GGA-PBEsol predicts that orthorhombic BiSbOSe2 (Cmc2_1) (remark: doubtful: the cell and its end members may not have kept one structure) has a Bi2OSe2–Sb2OSe2 mixing energy (Cmc21 endmembers as reference) of 13.93 meV/atom.